Computed values

MoO$_6$Sr$_3$ in R-3 was studied in PBEsol, where its volume equals 16 Å³/atom.

Within r2SCAN, B$_2$LuOs in Pnma is found to have a shear modulus of 141.9 GPa and a Young's modulus of elasticity of 353 GPa.